Simulation summary

OH-terminated amorphous SiO2 (4.1 OH nm⁻²), reaction O-H* + Ru(cymene)(chd) → O-Ru(cymene)(chd·H)* (Ru(cymene)(chd) = (1,3-cyclohexadiene)(p-cymene)ruthenium) at a full inhibitor layer of bis(dimethylamino)dimethylsilane (bound by SiMe2(NMe2)2 + H* → SiC4H12N* + C2H7N; 2.1 per nm²), 1.45 nm² cell, gas at 10 Pa by transition-state theory on rev-vdW-DF2//r2SCAN+rVV10 (remark: not checked against measurements; an unconfirmed saddle; one patch of a glass that a learned potential made; the product can fall back, so it assumes a further step that takes 1 s; the slab has a lower form; with estimated vibrations) → log10 of the site-normalized net reaction rate in s⁻¹ at 150 °C, with competing channels neglected -29.2, log10 of the site-normalized net reaction rate in s⁻¹ at 250 °C, with competing channels neglected -26.7, log10 of the site-normalized net reaction rate in s⁻¹ at 350 °C, with competing channels neglected -25.1
amorphous phase of In-Ga-Zn-O with 2:1:2 cation stoichiometry, Zn atom (bonded to 4 O at 1.92 to 1.99 Å), defect-free, quenched sample 1 by LAK on r2SCAN geometries (remark: such values missed their lab check; a learned potential made the glass) → ⁶⁷Zn quadrupole coupling C_Q (eQV_zz/h) 16.3 MHz
Si0.5Ge0.5(100)(2×1) surface with one hydrogen atom bonded to each end of every dimer, surface Si atom (bonded to H and 2 Ge, and to O of the adsorbate; 0.3 Å above the adsorbate-free surface's top heavy atom) beside reacted N2O (split into N2 (with no bond to the surface) and O (on Si)), coverage 0.82 per nm² by r2SCAN ΔSCF on r2SCAN+rVV10 geometries (remark: one random arrangement of the alloy; other products may be lower) → silicon 2p3/2 ionisation energy referred to the adsorbate-free surface's vacuum level after calibration against a single measured line 105.04 eV, ΔBE(Si 2p3/2) vs. the substrate peak 1.09 eV, initial-state term of ΔE_B(Si 2p3/2) relative to the substrate line 0.46 eV, Si 2p3/2 final-state shift vs. the substrate line 0.63 eV
cristobalite-like germanium diselenide [I-42d, tetragonal], B-on-Se substitution by r2SCAN+rVV10 with HSE06 band edges (remark: such peaks were too low in GaN) → E_em (radiative h⁺ capture, initial charge -3) 1.60 eV